| compound | space group | case | functional | result |
|---|---|---|---|---|
| GeSi9C2 | Pm | neutral Cu interstitial, 24-atom cell | PBE | density of states within about 0.4 eV of the Fermi level 0.138 states/eV per atom |
| Hf₄CN₃ | Pm-3m | - | PBEsol | density of states within about 0.4 eV of the Fermi level 0.252 states/eV per atom; highest zone-centre vibration of the computed cell 589.0 cm⁻¹; energy of mixing from HfC and HfN in the Fm-3m structure -45.52 meV/atom |
| TaWSSe3 | P3m1 | - | r²SCAN+D3(BJ) | density of states within about 0.4 eV of the Fermi level 0.332 states/eV per atom |
| Li3Ag | Fm-3m | neutral H interstitial, 32-atom cell | r²SCAN+D3(BJ) | density of states within about 0.4 eV of the Fermi level 0.318 states/eV per atom |